Task: estimate the r²SCAN result for beta-GaAlO$_3$(20$\bar{1}$) surface (top layer half a layer of Al, then 2 O).
Answer: specific surface energy 1.2 J/m2

Task: estimate the r²SCAN result for the (103) face of lanthanum scandium germanide (LaScGe) (I4/mmm) (top layer half a layer of Sc, then Ge).
Answer: E$_{vac}$ − E$_F$ 3.5 eV

Q: What does r²SCAN give for Tl$_4$Si$_5$O$_{12}$(11$\bar{1}$) surface (C2/c) (top layer O, then O and 2 O)?
A: The specific surface energy is 0.7 J/m2.

Task: estimate the HSE06 result for a missing strontium atom (V$_{\mathrm{Sr}}$) in Sr$_2$TiO(PO$_4$)$_2$ (Cc) (Wyck. 4a, frac. coords. -0.0 0.04 -0.0).
Answer: (1+/0) charge transition level above the VBM 1.39 eV, (1+/0) charge transition level below the CBM 3.15 eV, (0/2-) charge transition level above the VBM 1.41 eV and (0/2-) charge transition level below the CBM 3.13 eV

Q: What does r²SCAN give for the (11$\bar{2}$1) face of W-Al compound WAl$_2$ (P6$_4$22) (top layer WAl$_2$, then WAl$_2$ and WAl$_2$)?
A: The mean in-plane tensile surface stress is 2.7 N/m.

Q: What does r²SCAN with HSE06 band edges give for Nb on Ti's site in HfTiO4 (P2/c)?
A: The emission FWHM at 300 K for hole capture in charge state 0 is 0.64 eV.

Task: estimate the r²SCAN+rVV10 with HSE06 band edges result for Eu on Sn's site in 4H-SnS2 (P63mc) (in the growth that favours it most).
Answer: formation energy at the VBM for charge state +1 2.00 eV, formation energy at the VBM for charge state 0 2.35 eV, formation energy at the VBM for charge state -1 3.23 eV and formation energy at the VBM for charge state -2 5.46 eV

Q: What does r²SCAN with HSE06 band edges give for a tin dopant on a bismuth site (Sn$_{\mathrm{Bi}}$) in monoclinic bismuth scandate?
A: The emission FWHM at 300 K for hole capture in charge state -1 is 0.60 eV.